Calculated properties

* Lu2O3 [Cmcm], -3% biaxial strain in the (010) plane: DFT (PBEsol) median energy of optical transitions 8.801 eV, energy difference ΔE with respect to the unstrained lattice 25.06 meV per atom, average in-plane stress (tensile positive) -10.82 GPa
* Al10MgO16 [R3m], -1.6% uniaxial strain along [1-100]: PBE0 calculated E_gap 7.41 eV
* Rb2TeCl4Br2 [I4/mmm], +1.6% uniaxial strain along [110]: GLLB-SC directional harmonic mean hole mass ⟨1/mh*⟩⁻¹ 1.541 m0
* C18H16N2O4 [P-1]: HISS calculated E_gap 3.74 eV